Formula & System & Functional & Remark & G(reactant complex) − G(separated reactants) at 25 °C [kJ mol⁻¹] & Relative free energy of the TS (Si-O formation, Si-Br cleavage and H transfer, separated reactants = 0, 25 °C) [kJ mol⁻¹] & Free energy of the product complex with respect to the isolated reactants at 25 °C [kJ mol⁻¹] \\
\hline
acid-assisted hydrolytic rupture of the Si–Br bond in Si(SiH$_3$)$_3$–Br (a cluster mimicking halogen-etched silicon) by the H$_3$O⁺ ion in aqueous media & 1 M etchant, no further explicit water, direct path not via an adduct & DLPNO-CCSD(T)/CBS//B3LYP-D4 plus ωB97M-V/SMD solvation & this method missed its lab check; with so few waters the separated reactants lie too high, so the etchant seems too reactive & 31.8 & 213.5 & 79.6 \\